Calculated properties

Q: What does harmonic transition-state theory on r2SCAN+rVV10//rev-vdW-DF2 give for SiH3CH3(ads) → SiH2CH3(ads) + H(ads) on MoSi2(112) (tetragonal, Si termination, Br precoverage 6.5 nm⁻²) (1.24 nm² surface supercell) (remark: the same calculation in rev-vdW-DF2 missed its lab check on clean surfaces' barriers; the surface itself rearranges; the layer has a lower arrangement that the search missed; the layer rearranges into a higher form than its reference, and a lower one may exist)?
A: The base-10 logarithm of the forward reaction rate constant in s⁻¹ at 200 °C is -0.4, the base-10 logarithm of the forward reaction rate constant in s⁻¹ at 300 °C is 1.6 and the base-10 logarithm of the forward reaction rate constant in s⁻¹ at 400 °C is 3.0.

Task: estimate the r2SCAN + T-matrix and Boltzmann transport result for the point defect Co_In in rhombohedral ZnInGaO4 (IGZO) [No. 160] (RTA solution at T = 300 K, modeled as ordered, spin-1/2 defects of charge +1 at 1 × 10²⁶ m⁻³, scattering by free carriers omitted) (remark: this method missed its lab check on dopants that give free carriers; the defect's scattering is probably a little low; leaves out scattering by the defect's spin or reorientation; the change in the bonds probably reaches beyond the atoms calculated; the real, disordered material conducts heat much less well).
Answer: frequency below which phonons contribute 50% of κL 1.7 THz and Λph at 50% cumulative κph 190 nm

Q: What does optB88-vdW on rev-vdW-DF2 geometries give for an ordered monolayer of the phosphonic acid C6H7O3P (R-PO(OH)2 → RPO3H* + H*, R = phenyl, H* on a surface anion) on bare GaN(10-10) (4.06 molecules per nm², 2 per cell) (remark: not checked against measurements; protons moved, so the layer isn't quite the equation's product)?
A: The ΔE_rxn per molecule (vs uncoated surface + gas, negative if favourable) is -4.85 eV.

Task: estimate the LAK on r2SCAN geometries result for a Ga atom (bonded to 5 O at 1.87 to 2.04 Å) in gallium zinc oxide (amorphous, 1 Ga per 2 Zn) (quenched structure 4, no defects) (remark: such values missed their lab check; a learned potential made the glass).
Answer: ⁷¹Ga quadrupolar coupling constant C_Q -7.6 MHz

Task: estimate the DFT-r2SCAN result for an Zr atom occupying an W site in amorphous W36Si14N50 (arithmetic mean over sites) (remark: a learned potential made the glass).
Answer: QTAIM charge of Zr 1.99 e, VB(Zr) 12.3 Å3, Zr magmom 0 Bohr magnetons and nearest-neighbor distance of Zr 2.12 Å

Task: estimate the result of a mean-field microkinetic model on rev-vdW-DF2 (worse than guessing on published processes) for thermal ALD of TiSi2 on Si-terminated C49-TiSi2(021) (axes a < c < b) from Ti(N(CH3)2)2Cl2, then SiH3CH3 (doses: 10 Pa for 2 s then 100 Pa for 10 s, with 5 s purges) (remark: this model missed its lab check; growth from the precursor alone may be false; the model has no sink for the precursor's carbon, so any that stays limits growth; saturation is unsure, as dense layers rebuild the surface; no growth of TiSi2, with solid C favoured; that may be false, as this functional puts deposition too far uphill).
Answer: net Si GPC at 200 °C 0.00 atoms/nm² and net Ti GPC at 200 °C 0.00 atoms/nm²

Q: What does DD-r2SCAN give for Zn on Al's site next to a vacancy of N in wurtzite AlN [P63mc] (net spin 0 μB at charge 0 and 1 μB at charge -1)?
A: The charge-state transition level (0/−) referenced to the VBM is 5.38 eV and the charge-state transition level (0/−) under the CBM is 1.27 eV.

Task: estimate the ωB97M-V//ωB97X-D3(BJ) result for gaseous YCpH (name: (cyclopentadienyl)hydridoyttrium) (remark: not checked against measurements).
Answer: adiabatic ionization energy (AIE) 5.33 eV